Computed values

According to r2SCAN meta-GGA, the (201) surface of Y4HfN5 (C2/m) has a surface energy of 1.60 J/m2.
At the r2SCAN meta-GGA level, the LaAlSi2(01-13) surface (P-3m1) shows a surface energy of 0.92 J/m2.
At the r2SCAN+rVV10 level, the MgCd3Sb8Si2Br16(0001) surface (P-3m1) shows a surface energy of 0.08 J/m2.
At the r2SCAN+rVV10 level, the RbK2BiSe3(1 1 0) surface (P213) shows a surface energy of 0.34 J/m2.
At the r2SCAN+rVV10 level, the KAl3As2S2(0 0 1) surface (I-4m2) (remark: may be polar) shows a surface energy of 1.10 J/m2.
According to r2SCAN+rVV10, the La2InGe2(2 2 1) surface (P4/mbm) has a surface energy of 1.07 J/m2.
According to r2SCAN+rVV10, the Cd2ZnTe3(3 3 -1) surface (Cc) has a surface energy of 0.39 J/m2.
According to r2SCAN meta-GGA, the Zn3Ge2Se4S3(5 1 0) surface (C2221) has a surface energy of 0.50 J/m2.
According to r2SCAN meta-GGA, the AcTaO4(0 1 0) surface (Cmc21) has a surface energy of 0.72 J/m2.
At the r2SCAN meta-GGA level, the (10-1) surface of K2(NO2)(NO3) (P21/m) shows a surface energy of 0.18 J/m2.
At the r2SCAN meta-GGA level, the (100) surface of GaAl3SbAs3 (Pmm2) shows a surface energy of 0.74 J/m2.
According to r2SCAN+rVV10, the (0 0 1) facet of thorium monotelluride (ThTe) (I41md) has a surface energy of 1.04 J/m2.
According to r2SCAN meta-GGA, the HfZr2N4(1 0 0) surface (I-42d) (remark: may be polar) has a surface energy of 2.02 J/m2.
At the r2SCAN meta-GGA level, the (10-11) facet of lanthanum disilicide (LaSi2) (P6/mmm) shows a surface energy of 0.70 J/m2.
According to r2SCAN+rVV10, the kesterite Ag2CdSnSe4(1 1 0) surface (remark: may be polar) has a surface energy of 0.53 J/m2.
According to r2SCAN meta-GGA, the (111) surface of BaTi6O13 (P-1) has a surface energy of 0.87 J/m2.
At the r2SCAN meta-GGA level, the Na2Li2ZnTeO6(0 0 1) surface (Fddd) shows a surface energy of 0.44 J/m2.
At the r2SCAN meta-GGA level, the Ag15Ge2P15N32(0 0 1) surface (P1) (remark: perhaps lowered by a distortion) shows a surface energy of 1.94 J/m2.
At the r2SCAN meta-GGA level, the Pd5B2(0001) surface (P-3m1) shows a surface energy of 1.45 J/m2.
At the r2SCAN+rVV10 level, the Zr2N2Te(0001) surface (P63/mmc) shows a surface energy of 0.94 J/m2.
According to r2SCAN meta-GGA, the Cs3TiS3(2 2 -1) surface (C2/m) (remark: perhaps lowered by a distortion) has a surface energy of 0.24 J/m2.
According to DFT (PBEsol), the Zr2ON2(2 0 -1) surface (C2/c) has a surface energy of 1.47 J/m2.
At the r2SCAN+rVV10 level, the (1 0 1) facet of diselenium pentoxide (Se2O5) (P21/c) shows a surface energy of 0.18 J/m2.
According to r2SCAN+rVV10, the NaGaSe2(1 2 0) surface (Pna21) has a surface energy of 0.56 J/m2.
According to r2SCAN+rVV10, the (110) surface of Cu3Be3AlSiTe8 (P-4) has a surface energy of 0.62 J/m2.
According to r2SCAN+rVV10, the KNbTe2(01-12) surface (R3m) (remark: may be polar) has a surface energy of 0.42 J/m2.
At the r2SCAN+rVV10 level, the PbHg6Cd11Se6S12(-1 2 1) surface (P1) shows a surface energy of 0.40 J/m2.
According to r2SCAN+rVV10, the (001) surface of In2WO4 (C2) (another cut) (remark: may be polar) has a surface energy of 0.38 J/m2.
According to r2SCAN meta-GGA, the NaNbS6(0 1 1) surface (Cmcm) (remark: perhaps lowered by a distortion) has a surface energy of 0.09 J/m2.
According to r2SCAN meta-GGA, the CoBO3(10-17) surface (R-3c) (no spin) (remark: may be polar) has a surface energy of 1.91 J/m2.
At the r2SCAN+rVV10 level, the Tl2Se2O7(0 1 0) surface (C2/c) shows a surface energy of 0.28 J/m2.
At the r2SCAN+rVV10 level, the ZnBe4Se5(1 1 2) surface (C2) shows a surface energy of 0.67 J/m2.